## Pu2C3-type yttrium sesquicarbide, -1% strain applied along the [110] axis
mBEEF results
density of states within about 0.4 eV of the Fermi level: 0.277 states/eV per atom
energy relative to the unstrained cell: -3.575 meV/atom
uniaxial stress, positive in tension: -1.247 GPa

## Hf₅Te₄ (space group I4/m)
DFT-r2SCAN results
formation energy: -0.72 eV/atom

## InGa₆As₆Sb (space group R3m), under 2 GPa pressure
DFT-HSE06 results
computed band gap: 0.52 eV

## NbMo2S3Se3 (space group P3m1)
SCAN results
density of states within about 0.2 eV of the Fermi level: 0.297 states/eV per atom

## C₇H₆As₂ (space group P2₁)
rVV10 results
lowest optical phonon at the zone centre (negative if imaginary): 30.84 cm⁻¹

## Mn₂Sn (space group P6̄2m)
DFT-PBEsol results
density of states within about 0.2 eV of the Fermi level: 0.885 states/eV per atom
spin polarisation near the Fermi level: -56.23 %
largest spin moment on one atom: 3.152 μB

## Lu6Se5 (space group C2/m), -0.8% biaxial strain in the (001) plane
DFT-r2SCAN results
lattice constant a: 6.751 Å
lattice constant b: 11.68 Å
lattice constant c: 6.838 Å
density: 9.456 g/cm³
mean distance to the nearest neighbour: 2.776 Å
shortest distance from Lu to its first shell of neighbours: 2.770 Å

## HfTe (space group P6₃/mmc)
DFT-PBEsol results
volume: 22.5 Å³/atom